According to r2SCAN, Mg3Ni2PdIn3 (space group P-62m) has an ε_2^inter(0.5 eV) of 65, an ε_2^inter(0.75 eV) of 67, an ε_2^inter(1 eV) of 44, an ε_2^inter(1.25 eV) of 32, an ε_2^inter(1.5 eV) of 19 and an ε_2^inter(2 eV) of 17.
According to r2SCAN, Sc2CuZn5 (space group Cmcm) has an ε_2^inter(0.5 eV) of 113, an ε_2^inter(0.75 eV) of 77, an ε_2^inter(1 eV) of 45, an ε_2^inter(1.25 eV) of 29, an ε_2^inter(1.5 eV) of 19 and an ε_2^inter(2 eV) of 11.
According to r2SCAN, Y3Ru2Sn3 (space group C2/m) has an ε_2^inter(0.5 eV) of 64, an ε_2^inter(0.75 eV) of 45, an ε_2^inter(1 eV) of 34, an ε_2^inter(1.25 eV) of 25, an ε_2^inter(1.5 eV) of 26 and an ε_2^inter(2 eV) of 20.
According to r2SCAN, ScMnB4 (space group P6/mmm) has an ε_2^inter(0.5 eV) of 16, an ε_2^inter(0.75 eV) of 18, an ε_2^inter(1 eV) of 21, an ε_2^inter(1.25 eV) of 20, an ε_2^inter(1.5 eV) of 19 and an ε_2^inter(2 eV) of 16.
According to r2SCAN, Dy2Au2In (space group P4/mbm) has an ε_2^inter(3 eV) of 13 and an ε_2^inter(5 eV) of 5.4.
At the r2SCAN level, ZnIn4Ga3 (space group C2/m) shows an ε_2^inter(0.5 eV) of 171, an ε_2^inter(0.75 eV) of 141, an ε_2^inter(1 eV) of 93, an ε_2^inter(1.25 eV) of 66, an ε_2^inter(1.5 eV) of 45 and an ε_2^inter(2 eV) of 25.
At the r2SCAN+rVV10 level, Cs3Ag2CaCl9 (space group P-3m1) shows an ε_2^inter(0.5 eV) of 20, an ε_2^inter(0.75 eV) of 5.3, an ε_2^inter(1 eV) of 11, an ε_2^inter(1.25 eV) of 4.9, an ε_2^inter(1.5 eV) of 1.5 and an ε_2^inter(2 eV) of 2.5.
At the r2SCAN level, HfCu6Ga6 (space group Immm) shows an ε_2^inter(0.5 eV) of 83, an ε_2^inter(0.75 eV) of 43, an ε_2^inter(1 eV) of 34, an ε_2^inter(1.25 eV) of 29, an ε_2^inter(1.5 eV) of 27 and an ε_2^inter(2 eV) of 23.
At the r2SCAN level, ScGa2Al6 (space group C2/m) shows an ε_2^inter(0.5 eV) of 157, an ε_2^inter(0.75 eV) of 105, an ε_2^inter(1 eV) of 82, an ε_2^inter(1.25 eV) of 64, an ε_2^inter(1.5 eV) of 52 and an ε_2^inter(2 eV) of 38.
According to r2SCAN, Sn3P4 (space group C2/m) has an ε_2^inter(0.5 eV) of 19, an ε_2^inter(0.75 eV) of 16, an ε_2^inter(1 eV) of 16, an ε_2^inter(1.25 eV) of 13, an ε_2^inter(1.5 eV) of 17 and an ε_2^inter(2 eV) of 21.
According to r2SCAN, Sr2LaZn2 (space group P4/mbm) has an ε_2^inter(3 eV) of 5.9 and an ε_2^inter(5 eV) of 4.1.
At the r2SCAN level, La2Ir5P3 (space group Ibam) shows an ε_2^inter(3 eV) of 13 and an ε_2^inter(5 eV) of 9.3.